{"formula": "CuMnVS4", "sg": "Imma", "case": "at 600 K", "xc": "DFT (r2SCAN)", "remark": "metallic, and in good metals electrons carry most of the heat; the lattice part leaves out scattering by electrons, so may be too high", "lattice thermal conductivity within one 100 nm grain (a) [W/(m K)]": 1.9, "lattice thermal conductivity within one 100 nm grain (b) [W/(m K)]": 2.1, "lattice thermal conductivity within one 100 nm grain (c) [W/(m K)]": 2.2}